At the PBEsol+D3 level, a neutral missing selenium atom (v_Se) (site 4 of 4) in CsAsSe2 [P21/c] (32-atom cell, chemical potentials of the pure elements) (remark: doubtful: it includes the strain energy of another functional's geometry) shows an E_form of 1.24 eV. At the MACE-MPA-0 (machine-learned potential) level, a neutral missing oxygen atom (v_O) in spinel CdGa2O4 (28-atom cell, chemical potentials of the pure elements) shows an E_form of 4.13 eV. According to r²SCAN, a neutral Ni-on-Co antisite in CoNiSi2 [P21] (32-atom cell, from the pure elements) (remark: doubtful: it includes the strain energy of another functional's geometry) has an E_form of 0.15 eV. According to optB88-vdW, a neutral sulfur self-interstitial (S_i) in ordered WS0.5Se1.5 [Pmn21] (24-atom cell, chemical potentials of the pure elements) (remark: doubtful: it includes the strain energy of another functional's geometry) has an E_form of 2.99 eV. At the SevenNet-0 (machine-learned potential) level, a neutral scandium-on-indium antisite defect (Sc_In) in ordered Sc0.5In0.5N [R-3m] (32-atom cell, chemical potentials of the pure elements) shows an E_form of -4.44 eV. According to PET-MAD-S 1.6 (machine-learned potential), a neutral tin-on-lead antisite defect (Sn_Pb) (site 3 of 3) in Pb3Sn2S4Se [Cm] (30-atom cell, chemical potentials of the pure elements) has an E_form of 0.52 eV. At the rev-vdW-DF2 level, a neutral germanium-on-rhodium antisite defect (Ge_Rh) in B20 RhGe (Rh-rich limit, 32-atom supercell) (remark: doubtful: it includes the strain energy of another functional's geometry) shows an E_form of 3.90 eV. At the GGA-PBEsol level, a neutral H interstitial in D022-TiGa3 [I4/mmm] (36-atom cell, Ti-rich) shows an E_form of 0.41 eV. At the GGA-PBE level, a neutral missing oxygen atom (v_O) (next to 1 W) in ordered Mo0.5W0.5O3 [P4mm] (32-atom cell, chemical potentials of the pure elements) (remark: doubtful: it includes the strain energy of another functional's geometry) shows an E_form of 3.03 eV. According to MACE-MPA-0 (machine-learned potential), a neutral missing tantalum atom (v_Ta) in TaWMoN3 [Pmn21] (24-atom cell, chemical potentials of the pure elements) has an E_form of 1.38 eV. At the PET-OMat-S (machine-learned potential) level, a neutral interstitial lithium atom (Li_i) in ordered Hf0.5Zr0.5O2 [I41/a] (24-atom cell, chemical potentials of the pure elements) shows an E_form of 1.26 eV. According to PW91, a neutral missing gallium atom (v_Ga) (6-fold site) in Mg2Ga3AlO8 [Imm2] (28-atom cell, chemical potentials of the pure elements) (remark: doubtful: it includes the strain energy of another functional's geometry) has an E_form of 8.68 eV. According to r2SCAN+rVV10, a neutral Mo-on-W antisite in WMoS3Te [P3m1] (24-atom cell, from the pure elements) (remark: doubtful: it includes the strain energy of another functional's geometry) has an E_form of -0.28 eV. At the SevenNet-l3i5 (machine-learned potential) level, a neutral arsenic self-interstitial (As_i) in CdAs2 [I4122] (As-rich limit, 24-atom supercell) shows an E_form of 0.80 eV. According to MACE-MPA-0+D3(BJ) (machine-learned potential), a neutral missing oxygen atom (v_O) in ordered Mg0.5Zn0.5O [R-3m] (28-atom cell, chemical potentials of the pure elements) has an E_form of 6.01 eV. According to PBE+D3(BJ), a neutral S vacancy (site 1 of 3) in Cd6S3Se2Te [Cm] (36-atom cell, from the pure elements) (remark: doubtful: it includes the strain energy of another functional's geometry) has an E_form of 2.34 eV.